Computed values

According to RPBE//rev-vdW-DF2, CH2CNH* on Ni/Si-terminated NiSi(111) (remark: the same calculation in rev-vdW-DF2 missed its lab check) has an adsorption energy E_ads (negative = bound) of -1.75 eV and an energy of formation from CH4(g), NH3(g) and H2(g) of 2.67 eV. According to RPBE-D3//r2SCAN+rVV10, HfCp(NMe2)3 adsorbed on Si(110), with one H on each top Si atom (non-dissociative adsorption, θ = 0.80 nm⁻²) (remark: not checked against measurements) has an adsorption energy (negative if bound) of -0.59 eV. According to rev-vdW-DF2, adsorbed Ru(CO)5 on Al-terminated RuAl(100) (remark: this method missed its lab check) has an adsorption energy E_ads (negative = bound) of -2.18 eV and an E_form using solid Ru and CH4, H2O and H2 gases as references of 8.16 eV. At the r2SCAN+rVV10 level, Si0.5Ge0.5(100)-(2×1) with Cl-capped dimers (one Cl per dimer atom) and adsorbed CH4 (non-dissociative adsorption, θ = 0.82 nm⁻²) (remark: not checked against measurements; one random arrangement of the alloy) shows an adsorption energy (negative if bound) of -0.11 eV. According to r2SCAN+rVV10//rev-vdW-DF2, the Si-terminated HfSi(210) slab with H2O adsorbed (bulk axes b < c < a) (remark: the same calculation in rev-vdW-DF2 missed its lab check) has an adsorption energy E_ads (negative = bound) of -1.10 eV. According to rev-vdW-DF2//r2SCAN+rVV10, InMe3 adsorbed on GaN(0001), with NH2 on three in four of the top Ga atoms and NH3 on the rest (coverage 0.95 per nm², intact) (remark: not checked against measurements; the slab has an unscreened polarization field) has an adsorption energy (negative if bound) of -0.67 eV. At the rev-vdW-DF2 level, CH3CH2CH3 adsorbed on N/Ti-terminated TiN(100) (remark: this method missed its lab check) shows an adsorption energy E_ads (negative = bound) of -0.35 eV and a formation energy w.r.t. CH4(g) + H2(g) of 0.98 eV. At the optB88-vdW//rev-vdW-DF2 level, Cu(hfac)(vtms) adsorbed on Cu(111) (hfac: hexafluoroacetylacetonate, vtms: vinyltrimethylsilane, SiC5H12) (remark: the same calculation in rev-vdW-DF2 missed its lab check) shows an adsorption energy E_ads (negative = bound) of -1.57 eV and a formation energy (against Cu(s), CH4(g), SiH4(g), H2O(g), HF(g) and H2(g)) of 10.98 eV. At the r2SCAN+rVV10 level, WF6 on free-standing graphene (non-dissociative adsorption, θ = 0.77 nm⁻²) (remark: not checked against measurements) shows an adsorption energy (negative if bound) of -0.34 eV. According to RPBE-D3//r2SCAN+rVV10, SiCl4 adsorbed on α-cristobalite SiO2(101) with 4.9 Si-H per nm² (non-dissociative adsorption, θ = 0.61 nm⁻²) (remark: not checked against measurements) has an adsorption energy (negative if bound) of -0.32 eV. At the optB88-vdW//rev-vdW-DF2 level, CO on the Si-terminated PtSi(011) surface (axes b < a < c) (remark: the same calculation in rev-vdW-DF2 missed its lab check) shows an adsorption energy E_ads (negative = bound) of -0.61 eV and an energy of formation from CH4(g), H2O(g) and H2(g) of 2.02 eV. At the RPA@PBEsol//r2SCAN+rVV10 level, MoO2Cl2/a-HfO2 with 6.7 surface OH groups per nm² (non-dissociative adsorption, θ = 0.84 nm⁻²) (remark: not checked against measurements; one small patch, and a learned potential made the glass) shows an adsorption energy (negative if bound) of -1.60 eV. According to ωB97M-V//r2SCAN+rVV10, HCl adsorbed on InP(100)-(2×2), ending in P dimers with one H each (coverage 0.72 per nm², intact) (remark: not checked against measurements) has an adsorption energy (negative if bound) of -0.36 eV. According to r2SCAN+rVV10, MeSH adsorbed on amorphous Si3N4 with 4.3 NH2 and 4.3 NH per nm² (non-dissociative adsorption, θ = 0.86 nm⁻²) (remark: not checked against measurements; one small patch, and a learned potential made the glass; the surface is metastable, as it has a lower form) has an adsorption energy (negative if bound) of -0.61 eV. At the RPBE-D3//r2SCAN+rVV10 level, MoOCl4 adsorbed on bare anatase TiO2(101) (coverage 0.86 per nm², intact) (remark: not checked against measurements; partly dissociated, with a bond stretched by over 18%; at best metastable, as a reacted form is lower in r2SCAN+rVV10) shows an adsorption energy (negative if bound) of -1.45 eV. According to rev-vdW-DF2, cyclo[C(CH2)CHCHCHCH] adsorbed on Ru(0001) (remark: this method missed its lab check) has an adsorption energy E_ads (negative = bound) of -3.81 eV and a formation energy w.r.t. CH4(g) + H2(g) of 4.03 eV.